DFT results

- InSe/MoSi2N4 heterobilayer: r2SCAN+rVV10 with HSE06 band edges conduction band offset ΔEc (positive if lower in MoSi2N4) -0.477 eV
- cubic Ge(111) on top of cubic Si(111): DFT-HSE06 (remark: not checked against measurements) valence band offset ΔEv (positive if lower in Si) 0.83 eV, conduction band offset ΔEc (positive if lower in Si) 0.41 eV; vs experimental value: the interface of Si with Ge: valence band offset 0.39 eV (Ge's edge is the higher, (001) face, Ge deposited by CVD on (001) Si, probably not pseudomorphic, reverse-bias capacitance), conduction band offset 0.24 eV (in size, 298 K, n-Ge on p-Si heterojunction, capacitance-voltage)